- oxygen vacancy with 2 incorporated hydrogen atoms near the interface of monoclinic HfO2(001) on amorphous SiO2, 0.2 Å into the monoclinic HfO2 from interface 1: DFT-r2SCAN (remark: one site in one model; not checked against measurements) binding energy (positive if bound) relative to 2 separate atoms of interstitial H 3.2 Å into the amorphous SiO2 (Fermi level at the CBM of monoclinic HfO2) 1.97 eV